Crystal	Symmetry	Case	Method	Remark	Result
thermal ALD of CuAl2 on Al/Cu-terminated θ-CuAl2(101) from Cu(P(CH3)3)Cp, then Al(CH3)2Cl, then H2	-	doses: 10 Pa for 2 s then 100 Pa for 10 s then 100 Pa for 10 s, with 5 s purges	a mean-field microkinetic model on optB88-vdW//rev-vdW-DF2 (worse than guessing on published processes)	this model missed its lab check; the precursor already loosens a ligand as it lands; the model has no sink for the precursor's carbon, so any that stays limits growth; saturation is unsure, as dense layers rebuild the surface; self-limited growth, off the film's composition; the amount may depend on the film's assumed reach	net Al GPC at 400 °C 7.2 atoms/nm²; net Cu GPC at 400 °C 17 atoms/nm²
Ge(100)-(2×1), with one Cl on each dimer atom	-	etch step (*Ge)2(*GeCl)GeCl + HF(g) → (*Ge)2GeClF + *GeHCl (HF breaking the Ge-Ge dimer bond), 1.28 nm² cell	HSE06-D3(BJ)//r2SCAN+rVV10 with a ωB97M-V cluster correction	not checked against measurements	initial-state adsorption energy E_ad (negative for binding) -0.27 eV
amorphous In-Ga-O with In:Ga = 1:1	-	H atom (neighbours Ga at 1.57 Å (which has 3 O); nearest O at 2.61 and 2.74 Å) at an O vacancy holding one H (charge 0; as H on metal; the missing O was bonded to 3 In and 1 Ga; nearest metals Ga at 2.1 Å, In at 2.5 Å, In at 2.7 Å, In at 3.2 Å and In at 3.2 Å)	r²SCAN	a learned potential made the glass; this form is never the stable one in HSE06	l = 0 component of the spin population in the atom's PAW augmentation sphere 0.007 electrons
monoclinic As2Se3	P21/c	Cr on As's site, on the 4e site with 3 Se neighbours at a mean 2.42 Å	HSE	-	d_min(Cr–Se), q = +1 2.41 angstrom; displacement of Cr from the lattice site in charge state +1 0.71 angstrom; d_min(Cr–Se), q = 0 2.41 angstrom; displacement of Cr from the lattice site in charge state 0 0.42 angstrom; d_min(Cr–Se), q = -1 2.52 angstrom; displacement of Cr from the lattice site in charge state -1 0.38 angstrom
monoclinic ZrO2	P21/c, No. 14	Cu incorporated on the Zr sublattice, total magnetization (μB): 2 for q = +1, 1 for q = 0	HISS	the same atoms are lower as another defect; such values missed their lab check	vertical transition energy for radiative electron capture, initial charge state +1 3.95 eV
single bismuth adatom at the B-type step edge, with its triangular microfacet, on platinum (111)	-	-	transition-state theory on r2SCAN+rVV10 with PBEsol's prefactor	this method missed its lab check on barriers; the slab's magnetism may be an artefact	hopping rate per path along the step edge, at its foot, at 25 °C 100 s⁻¹; hopping rate per path along the step edge, at its foot, at 100 °C 11000 s⁻¹; hopping rate per path along the step edge, at its foot, at 250 °C 2.1e+06 s⁻¹; hopping rate per path along the step edge, at its foot, at 400 °C 3.9e+07 s⁻¹
clean Ir(111)	-	band of the bend of CH bonded to two C and Ru (mixed with the C-C stretch of CH bonded to two C and Ru; the 4th highest in wavenumber of 6 such; 2 modes per cell) at the reacting site after the step RuCp2 → Ru(C5H5)* + C5H5*, 1.0 nm² surface cell	rev-vdW-DF2	not checked against measurements; the product may have lower forms	out-of-plane IR intensity per cell 0.0 km/mol
gas-phase reaction Hf(CH3O)3Cp + SiH3NHSiH3 → Hf(N(SiH3)2)(CH3O)3 + CpH	-	second reactant: a molecular model of an imide bridge; surface modeled: silicon nitride	transition-state theory with Eckart tunneling on ωB97M-V//ωB97X-D3(BJ)	not checked against measurements	log₁₀[k_∞(100 °C)/(cm³ molec⁻¹ s⁻¹)] -30.0; log₁₀[k_∞(200 °C)/(cm³ molec⁻¹ s⁻¹)] -27.1; log₁₀[k_∞(300 °C)/(cm³ molec⁻¹ s⁻¹)] -25.1; log₁₀[k_∞(400 °C)/(cm³ molec⁻¹ s⁻¹)] -23.6
gaseous Zr(NEt2)	-	name: (diethylamido)zirconium	G0W0@ωB97X-D3(BJ)//ωB97X-D3(BJ)	not checked against measurements; a ground state's spin is unsure	binding energy of the occupied level numbered 1 from the HOMO, degenerate sets counted once 5.6 eV; binding energy of the occupied level numbered 2 from the HOMO, degenerate sets counted once 6.1 eV; binding energy of the occupied level numbered 3 from the HOMO, degenerate sets counted once 6.5 eV; binding energy of the occupied level numbered 4 from the HOMO, degenerate sets counted once 8.9 eV; binding energy of the occupied level numbered 5 from the HOMO, degenerate sets counted once 11.1 eV; binding energy of the occupied level numbered 6 from the HOMO, degenerate sets counted once 12.6 eV
slab of Pca2_1 Hf0.5Zr0.5O2(001) in contact on both sides with the Si face of short-circuited CoSi2(001) electrodes	-	8 cation planes thick, ordered alloy, fluorite-type CoSi2 strained to fit the film, abrupt single-domain model, polarization counted from cubic fluorite, with 1/2 H added for each outermost cation at its top interface, polarized toward the top interface	TASK on r2SCAN+rVV10 geometries	the same calculation in HSE06 missed its lab check; the electrode is strained by up to 5.1%	electron Schottky barrier height with polarization pointing away from the interface 1.80 eV; n-type SBH (polarization into the interface) 1.25 eV; φ_Bp at the interface where P points from the electrode into the film 3.52 eV; depth of the valence-band maximum below the electrode Fermi level (P toward the interface) 4.07 eV
monoclinic CoGe	-	(110) single crystal, transport along [001], fully diffuse surface scattering (p = 0)	r2SCAN + a Boltzmann size-effect model	not checked against measurements; its bulk resistivity comes from a calculation that missed its lab check	film resistivity ρ at t = 5 nm, T = 295 K 60.3 μΩ·cm; film resistivity ρ at t = 10 nm, T = 295 K 49.8 μΩ·cm; film resistivity ρ at t = 20 nm, T = 295 K 43.4 μΩ·cm
otherwise hydrogen-terminated Si(110) surface	-	band of the symmetric Ga-Cl stretch of Cl bonded to Ga (mixed with the Si-Ga stretch of Ga bonded to two Cl and Si; motion of the slab's own bonds; one mode per cell) at the reacting site after the step GaCl3(g) → GaCl2* + Cl* (at two bonded surface atoms (bare Si and bare Si)), 1.3 nm² surface cell	rev-vdW-DF2	not checked against measurements; the product may have lower forms; less sure, as it couples to atoms that were held	out-of-plane IR intensity per cell 11 km/mol